First-principles data

| Crystal | Space group | Theory | Reflectance (450 nm) [%] | Reflectance (550 nm) [%] | Reflectance (633 nm) [%] | Reflectance (650 nm) [%] |
|---|---|---|---|---|---|---|
| Ca₄Au₃Al | #25 | r2SCAN meta-GGA | 44 | 55 | 66 | 67 |
| Cr₄ZnGaC₂ | #187 | r2SCAN meta-GGA | 41 | 51 | 55 | 56 |
| Ca₃Au₂Si₄ | #12 | r2SCAN meta-GGA | 40 | 42 | 42 | 41 |
| BaMgAu2Sn | I-4m2 | r2SCAN meta-GGA | 51 | 63 | 62 | 63 |